{"formula": "V_O–N complex near the a-ZrO2/a-Al2O3 interface", "case": "at a depth of 0.1 Å in amorphous Al2O3 from interface 1", "xc": "HSE06", "remark": "one site in one model; the defect moves or rebonds away from this site; its depth differs with its charge; this method missed its lab check", "Fermi contact coupling of 14N at the atom carrying the most spin, charge state +2 [MHz]": 32.3}
{"formula": "Ga vacancy with added H near the interface of Si3N4 on the polar faces of Al0.25Ga0.75N", "case": "interface 1: metal-face Al0.25Ga0.75N(0001)/Si3N4, 3.2 Å into Al0.25Ga0.75N", "xc": "HSE06", "remark": "one site in one model; a broken-symmetry spin state; this method missed its lab check", "Fermi contact coupling of 14N at the atom carrying the most spin, charge state +1 [MHz]": -28.5}